Simulation summary

Crystal & Functional & Remark & Result \\
\hline
one Sr atom on free-standing monolayer 1T-PtSe2 with one Pt vacancy & r2SCAN+rVV10 & this method missed its lab check; the atom pulls one of the sheet's from its place & relative energy of the permeation transition state (reference: isolated atom) -3.76 eV; transition-state energy for passing through the sheet, relative to bulk Sr -1.78 eV; energy at the top of the pass-through path measured from the adatom state on the pristine monolayer -0.98 eV \\
one Se atom on free-standing graphene with a trivacancy & HSE06-D3(BJ) on r2SCAN+rVV10 geometries & r2SCAN+rVV10 missed the one such barrier measured; bonds of the sheet break open; partly strain, at r2SCAN+rVV10's lattice constant & transition-state energy E_TS for penetration (isolated-atom reference) -4.40 eV \\
single Zr atom on a pristine 2D InSe sheet, one monolayer thick and freestanding & RPBE on r2SCAN+rVV10 geometries & the same calculation in r2SCAN+rVV10 missed its lab check; may not be converged; the highest hop lies on one face, not in the crossing & relative energy of the permeation transition state (reference: isolated atom) -1.84 eV \\
Au single atom + 2 V_Se2 (adjacent columns) in free-standing 1H-MoSe2 monolayer & r2SCAN+rVV10 & this method missed its lab check & relative energy of the permeation transition state (reference: isolated atom) -2.44 eV; transition-state energy for passing through the sheet, relative to bulk Au 1.37 eV; energy at the top of the pass-through path measured from the adatom state on the pristine monolayer -1.41 eV \\
one Cl atom on free-standing graphene with a single C vacancy whose 3 rim atoms are replaced by N & HSE06-D3(BJ) on r2SCAN+rVV10 geometries & r2SCAN+rVV10 missed the one such barrier measured; bonds of the sheet break open; partly strain, at r2SCAN+rVV10's lattice constant & transition-state energy E_TS for penetration (isolated-atom reference) 4.45 eV; saddle-point energy for passage through the sheet, referenced to ½ Cl2 5.77 eV; TS energy for passing through the layer relative to the pristine-layer adatom 5.13 eV \\
single Hf atom on freestanding 1H-phase NbS2 monolayer with two S vacancies on opposite faces at nearest sites & rev-vdW-DF2 & the same calculation in r2SCAN+rVV10 missed its lab check & relative energy of the permeation transition state (reference: isolated atom) -5.61 eV; transition-state energy for passing through the sheet, relative to bulk Hf 0.87 eV; energy at the top of the pass-through path measured from the adatom state on the pristine monolayer 2.11 eV \\
single Zn atom on freestanding 1H-phase MoTe2 monolayer with two Te vacancies on opposite faces at nearest sites & RPBE on r2SCAN+rVV10 geometries & the same calculation in r2SCAN+rVV10 missed its lab check; the path didn't fully converge; may not be converged & relative energy of the permeation transition state (reference: isolated atom) 0.73 eV; energy at the top of the pass-through path measured from the adatom state on the pristine monolayer 0.60 eV \\
one B guest atom on free-standing monolayer 1H-WS2 with a top-and-bottom pair of V_S (closest possible) & RPBE-D3(0) on r2SCAN+rVV10 geometries & r2SCAN+rVV10 missed the one such barrier measured; bonds of the sheet break open; partly strain, at r2SCAN+rVV10's lattice constant & transition-state energy E_TS for penetration (isolated-atom reference) -4.29 eV; TS energy for passing through the layer relative to the pristine-layer adatom -2.26 eV \\
single F atom on free-standing graphene, divacancy with 4 rim C → O substitutions & rev-vdW-DF2 on r2SCAN+rVV10 geometries & r2SCAN+rVV10 missed the one such barrier measured; partly strain, at r2SCAN+rVV10's lattice constant & transition-state energy E_TS for penetration (isolated-atom reference) 0.94 eV; saddle-point energy for passage through the sheet, referenced to ½ F2 2.12 eV; TS energy for passing through the layer relative to the pristine-layer adatom 2.83 eV \\
one Br atom on free-standing graphene with a divacancy rebuilt as three pentagons and three heptagons & RPBE-D3(0) on r2SCAN+rVV10 geometries & r2SCAN+rVV10 missed the one such barrier measured; bonds of the sheet break open; partly strain, at r2SCAN+rVV10's lattice constant & transition-state energy E_TS for penetration (isolated-atom reference) 7.55 eV; saddle-point energy for passage through the sheet, referenced to ½ Br2 8.67 eV; TS energy for passing through the layer relative to the pristine-layer adatom 8.35 eV \\
InSe monolayer, free-standing, with one top-side Se point vacancy and one Y atom & RPBE on r2SCAN+rVV10 geometries & the same calculation in r2SCAN+rVV10 missed its lab check; may not be converged & relative energy of the permeation transition state (reference: isolated atom) -2.28 eV; energy at the top of the pass-through path measured from the adatom state on the pristine monolayer 0.75 eV \\
one Sr atom on free-standing monolayer 1H-NbS2 with two S vacancies, one in each face and as close as they can be & rev-vdW-DF2 & the same calculation in r2SCAN+rVV10 missed its lab check & relative energy of the permeation transition state (reference: isolated atom) -1.15 eV; transition-state energy for passing through the sheet, relative to bulk Sr 0.43 eV; energy at the top of the pass-through path measured from the adatom state on the pristine monolayer 3.96 eV \\